[hybrid DFT (HSE06)] wurtzite GaN (P63mc), Ge on Ga's site next to Mn on Ga's site, charge 0, spin 5/2, about C1 symmetry: net spin on all the Ga atoms = 0.10 electrons, net spin on all the Ge atoms = 0.01 electrons, net spin on all the Mn atoms = 4.57 electrons, net spin on all the N atoms = 0.32 electrons
[r2SCAN on HSE06 geometries] monoclinic zirconium(IV) oxide, Ga substituting for Zr next to La substituting for Zr, q = -1, S = 1/2, approximately C1 symmetry (remark: this charge is never the stable one): net spin on all the Ga atoms = 0.00 electrons, net spin on all the La atoms = 0.01 electrons, net spin on all the O atoms = 1.01 electrons, net spin on all the Zr atoms = -0.03 electrons
[hybrid DFT (HSE06)] ordered Hf₀.₅Zr₀.₅O₂ (#7), Ga substituting for Hf next to La substituting for Hf, polar orthorhombic phase, alternating Hf/Zr (001) layers, charge state -1, S = 1/2, approximately C1 symmetry (remark: this charge is never the stable one): net spin on all the Ga atoms = -0.01 electrons, net spin on all the Hf atoms = -0.01 electrons, net spin on all the La atoms = 0.02 electrons, net spin on all the O atoms = 1.01 electrons, net spin on all the Zr atoms = -0.01 electrons
[hybrid DFT (HSE06)] wurtzite ZnO (P63mc), Ga on Zn's site next to N on O's site, charge +1, spin 1/2, about Cs symmetry: net spin on all the Ga atoms = 0.00 electrons, net spin on all the N atoms = 0.71 electrons, net spin on all the O atoms = 0.19 electrons, net spin on all the Zn atoms = 0.10 electrons
[DD-PBE0 on HSE06 geometries] rutile GeO2 (P42/mnm), Ga on Ge's site, charge 0, spin 1/2, about Cs symmetry: net spin on all the Ga atoms = -0.01 electrons, net spin on all the Ge atoms = -0.02 electrons, net spin on all the O atoms = 1.03 electrons
[PBEsol on HSE06 geometries] monoclinic InGaZnO₄ (indium gallium zinc oxide) (#10), Li substituting for Zn next to Mg substituting for Zn, row-ordered Ga/Zn, charge state +1, S = 1, approximately Cs symmetry: net spin on all the Ga atoms = -0.02 electrons, net spin on all the In atoms = 0.00 electrons, net spin on all the Li atoms = -0.01 electrons, net spin on all the Mg atoms = 0.00 electrons, net spin on all the O atoms = 1.94 electrons, net spin on all the Zn atoms = 0.09 electrons
[DD-PBE0 on HSE06 geometries] β-Ga2O3 (C2/m), S on O's site next to a vacancy of O, charge +1, spin 1/2, on the O site with 3 Ga at a mean 1.91 Å and the O site with 3 Ga at a mean 1.91 Å, about C1 symmetry (remark: this charge is never the stable one): net spin on all the Ga atoms = 0.61 electrons, net spin on all the O atoms = 0.32 electrons, net spin on all the S atoms = 0.07 electrons
[DD-PBE0 on HSE06 geometries] diamond cubic elemental silicon (#227), substitutional Ga dopant next to a substitutional Se dopant, q = 0, S = 1/2, approximately C_3v symmetry (remark: probably depends on the cell's size): net spin on all the Ga atoms = 0.03 electrons, net spin on all the Se atoms = 0.04 electrons, net spin on all the Si atoms = 0.94 electrons